Computed values

At the r2SCAN level, CoPdO2 delafossite (uniaxial [1-100] strain of +0.75%) shows a mean transverse strain of -0.188 %. At the PET-OMat-S+D3(BJ) (machine-learned potential) level, Ga5AlN2P4 [P3m1] (+1.6% biaxial strain in the (11-20) plane, other dimensions held) (remark: without LO-TO splitting) shows a highest zone-center phonon of 583 cm-1.